Formula	Space group	Case	Theory	Remark	Result	experiment
TlSe-type InTlSe2 (101) surface	-	5.2 Å film	PBEsol	-	specific surface energy 0.24 J m⁻²	-
orthorhombic tantalum titanium carbide (Ta2TiC3)	No. 71	(001) slab, 9.4 Å film	PBE	-	specific surface energy 3.65 J m⁻²	-
rhombohedral Cs2FCl	No. 166	Sr_Cs, under -1.2% of biaxial strain in the (0001) plane (on the ordered crystal's own axes), 1 in 14	LDA	-	calculated largest Eg near the Fermi energy 4.714 eV; calculated gap between the highest occupied and lowest unoccupied levels 0.000 eV	-
α-Fe (110) surface	-	9.9 Å film	PBE	-	DOS near EF (about ±0.2 eV) 1.159 states/eV per atom; electron spin polarization in an energy window around EF 20.26 %; largest local spin magnetic moment μ_spin 2.476 μB	-
orthorhombic ordered WSe1.5Te0.5	No. 26	-	PBE+D3(BJ)	-	G_Hill 43.20 GPa; Young's modulus E in the Hill approximation 102.5 GPa; polycrystalline Poisson's ratio ν (Hill average) 0.186; directional harmonic mean hole mass ⟨1/mh*⟩⁻¹ 0.948 m₀	-
Na4Ag4SeSTe2	I4mm	neutral Te vacancy, 24-atom cell, from the pure elements	AM05	doubtful: it includes the strain energy of another functional's geometry	defect formation enthalpy ΔHf 2.12 eV	-
rhombohedral NbAg3TeS3	No. 160	-	PBE	-	effective mass of electrons 1.32 m₀	-
Ge	-	-	CHGNet 0.3.0 (machine-learned potential)	-	bulk modulus B0 54 GPa	bulk modulus = 75 GPa (diamond, single crystal, adiabatic)
Ti3C2Ge	P63/mmc	Sn substituting for Ge, 16.7% Sn	PBEsol	-	DOS near EF (about ±0.4 eV) 0.307 states/eV per atom	-
orthorhombic SnZnCTe	No. 24	under -1% of biaxial strain in the (001) plane ({001} on the underlying tetragonal axes)	LAK	-	calculated gap between the highest occupied and lowest unoccupied levels 0.086 eV	-
hexagonal PbSi2C3	No. 186	-	HSE06+D3(BJ)	-	calculated largest Eg near the Fermi energy 1.218 eV; calculated gap between the highest occupied and lowest unoccupied levels 1.218 eV	-
orthorhombic LiSi2N3	No. 36	-	PBEsol	-	E_form -1.29 eV/atom	-